{"formula": "La₂Co₂O₅", "sg": "Pbam, No. 55", "xc": "r2SCAN", "net magnetic moment [μB per atom]": 0.5}
{"formula": "Fe2Si", "sg": "P4/mmm", "case": "spins ferromagnetic", "xc": "r2SCAN", "net magnetic moment [μB per atom]": 0.9}
{"formula": "anhydrous copper nitroprusside (FeCuC₅N₆O)", "case": "(110) biaxial strain, ε = +1.6%", "xc": "WC", "net magnetic moment [μB per atom]": 0.1}
{"formula": "LiCrTe₂", "sg": "P-3m1, No. 164", "case": "moments aligned in the same direction", "xc": "LDA", "net magnetic moment [μB per atom]": 0.8}
{"formula": "ordered ScHf₀.₅Ti₀.₅RuCo", "sg": "P4mm, No. 99", "xc": "MGGAC", "net magnetic moment [μB per atom]": 0.1}
{"formula": "Cd2FeO3Cl", "sg": "P4/nmm", "xc": "rev-vdW-DF2", "net magnetic moment [μB per atom]": 0.6}
{"formula": "NaMnAs", "sg": "P4/nmm, No. 129", "case": "under 4.5 GPa", "xc": "HSE06", "remark": "doubtful: it relaxed to a cell whose proportions differ from the given one's by over 8%", "net magnetic moment [μB per atom]": 1.6}
{"formula": "MoCo₅", "sg": "Cmmm, No. 65", "xc": "optB86b-vdW", "net magnetic moment [μB per atom]": 0.8}
{"formula": "FePtNi₁₄", "sg": "Amm2, No. 38", "case": "(100) biaxial strain, ε = -2.25%", "xc": "HSE06", "net magnetic moment [μB per atom]": 0.9}
{"formula": "Hf₂TiRuO₈", "sg": "C2/m, No. 12", "xc": "PBEsol", "net magnetic moment [μB per atom]": 0.2}
{"formula": "Ti₃GeO", "sg": "Pm-3m, No. 221", "case": "using the Ti₃PbO cell parameters", "xc": "r²SCAN+rVV10", "net magnetic moment [μB per atom]": 0.8}
{"formula": "Bi2RuAlO6", "sg": "R-3m", "case": "on the lattice of Bi2RuFeO6", "xc": "AM05", "net magnetic moment [μB per atom]": 0.1}
{"formula": "U₂Ni₂In", "sg": "P4/mbm, No. 127", "xc": "TASK", "net magnetic moment [μB per atom]": 0.9}
{"formula": "YCr₂Ga₂", "sg": "I4/mmm, No. 139", "xc": "r2SCAN", "net magnetic moment [μB per atom]": 0.0}
{"formula": "Fe₃GeO₄", "sg": "I-42m, No. 121", "case": "using the Cu₃GeO₄ cell parameters", "xc": "PBEsol", "net magnetic moment [μB per atom]": 1.3}
{"formula": "Cs₂FeBrF₆", "sg": "I4/mmm, No. 139", "case": "antiferromagnetic order between adjacent (101) planes", "xc": "PBEsol+SOC", "net magnetic moment [μB per atom]": 0.0}
{"formula": "Ti2Ru", "sg": "P-3m1", "xc": "vdW-DF", "net magnetic moment [μB per atom]": 0.3}
{"formula": "Mg₂CoPN₄", "sg": "I-42m, No. 121", "xc": "HSE06", "net magnetic moment [μB per atom]": 0.0}
{"formula": "NbMoF₆", "sg": "R-3, No. 148", "case": "using the VMoF₆ cell parameters", "xc": "PBEsol", "net magnetic moment [μB per atom]": 0.1}
{"formula": "NbCu₇", "sg": "Fm-3m, No. 225", "xc": "HISS", "net magnetic moment [μB per atom]": 0.3}
{"formula": "Na2CuBr4", "sg": "Cmmm", "xc": "PBEsol", "net magnetic moment [μB per atom]": 0.1}
{"formula": "MnHgI₂", "sg": "C2/m, No. 12", "xc": "PBEsol+U", "net magnetic moment [μB per atom]": 0.0}
{"formula": "NaMnBi", "sg": "P4/nmm, No. 129", "xc": "TPSSh", "net magnetic moment [μB per atom]": 0.0}
{"formula": "Nb₆Fe₇", "sg": "R-3m, No. 166", "case": "under 8 GPa", "xc": "r2SCAN", "net magnetic moment [μB per atom]": 0.8}
{"formula": "PuGa", "sg": "Pm-3m", "xc": "LDA", "net magnetic moment [μB per atom]": 2.7}
{"formula": "CrMg₂AuN", "sg": "P4/mmm, No. 123", "xc": "PBEsol+SOC", "remark": "not the ground state", "net magnetic moment [μB per atom]": 0.5}
{"formula": "NpNi2Si2", "sg": "I4/mmm", "xc": "HSE06", "net magnetic moment [μB per atom]": 0.0}
{"formula": "FeNi9Cu2", "sg": "P4/mmm", "case": "+1.2% uniaxial strain along [001]", "xc": "r2SCAN", "net magnetic moment [μB per atom]": 0.7}
{"formula": "TiMnTe₈", "sg": "P422, No. 89", "xc": "r²SCAN+SOC", "net magnetic moment [μB per atom]": 0.4}
{"formula": "Rb3RhO4", "sg": "I4/mmm", "case": "-2% uniaxial strain along [100]", "xc": "v2-sregTM", "net magnetic moment [μB per atom]": 0.2}
{"formula": "CeFe₂In₃", "sg": "P6/mmm, No. 191", "xc": "PBEsol", "remark": "doubtful", "net magnetic moment [μB per atom]": 0.0}
{"formula": "Y₂PdMn₃Sn₄", "sg": "P-4m2, No. 115", "xc": "PBEsol", "net magnetic moment [μB per atom]": 1.0}